When BaCu2SnSe4 [Ama2] is calculated with PBEsol, the energy of formation is -0.73 eV per atom. When Cs1 Na1 Te1 [P4/nmm] is calculated with HSE06+D3, the energy of formation is -1.21 eV per atom. We ran r2SCAN on Mg2 Sb2 Sr1 [P-3m1] and found that its energy of formation is -0.94 eV per atom. When ScO2 [C2/m] is calculated with r2SCAN, the energy of formation is -3.14 eV per atom. We ran r2SCAN on V3W3B8 [Pmm2] and found that its energy of formation is -0.62 eV per atom. When C1 O32 Si7 Zn16 [Cm] is calculated with r²SCANh, the energy of formation is -2.18 eV per atom. When Cu1 Ga5 Se8 [P-42m] is calculated with r²SCAN+rVV10, the energy of formation is -0.66 eV per atom. When Ti3Ge [I-4] is calculated with r²SCAN+rVV10, the energy of formation is -0.50 eV per atom.